With r²SCAN, we obtain for Li3N-type Na3N an average partial charge on sodium by Bader partitioning of 0.74 e and an average partial charge on nitrogen by Bader partitioning of -2.22 e.
With r²SCAN, we obtain for Ti2Ir2GaAl (P-6m2) an average partial charge on titanium by Bader partitioning of 1.35 e, an average partial charge on iridium by Bader partitioning of -2.37 e, an average partial charge on gallium by Bader partitioning of 0.24 e and an average partial charge on aluminum by Bader partitioning of 1.79 e.
Calculations on TaPd (P4/nmm) with r²SCAN yield an average partial charge on tantalum by Bader partitioning of 0.85 e and an average partial charge on palladium by Bader partitioning of -0.85 e.
With r²SCAN+rVV10, we obtain for Sr2SnGeTe4 (P2/m) an average partial charge on strontium by Bader partitioning of 1.45 e, an average partial charge on tin by Bader partitioning of 0.78 e, an average partial charge on germanium by Bader partitioning of 0.59 e and an average partial charge on tellurium by Bader partitioning of -1.07 e.
Calculations on Ti4V3Mo4 (C2/m) with r²SCAN yield an average partial charge on titanium by Bader partitioning of 0.95 e, an average partial charge on vanadium by Bader partitioning of 0.31 e and an average partial charge on molybdenum by Bader partitioning of -1.19 e.
Calculations on ZnGaCr4S8 (F-43m) with r²SCAN yield an average partial charge on zinc by Bader partitioning of 0.96 e, an average partial charge on gallium by Bader partitioning of 1.26 e, an average partial charge on chromium by Bader partitioning of 1.40 e and an average partial charge on sulfur by Bader partitioning of -0.98 e.
Calculations on CaSn2F11 (Ibam) with r²SCAN yield an average partial charge on calcium by Bader partitioning of 1.77 e, an average partial charge on tin by Bader partitioning of 2.87 e and an average partial charge on fluorine by Bader partitioning of -0.68 e.
With r²SCAN+rVV10, we obtain for AgAlBr2Cl2 (P1) an average partial charge on silver by Bader partitioning of 0.55 e, an average partial charge on aluminum by Bader partitioning of 2.41 e, an average partial charge on bromine by Bader partitioning of -0.70 e and an average partial charge on chlorine by Bader partitioning of -0.77 e.